{"formula": "Ge(100)-(2×1) with every dimer capped by one OH and one H, the OH groups aligned on one side of the row", "case": "surface O atom (bonded to Ge, and to Mg of the adsorbate; level with the adsorbate-free surface's top heavy atom) beside the adsorbed product of the step O-H* + MgCp2 → O-Mg(C5H5)* + CpH, adsorbed at a surface density of 0.78 × 10¹⁴ per cm²", "xc": "r2SCAN+rVV10", "remark": "the product may have lower forms", "bond length d(O-Ge) [Å]": 1.72, "substrate–adsorbate bond distance d(O–Mg) [Å]": 1.88}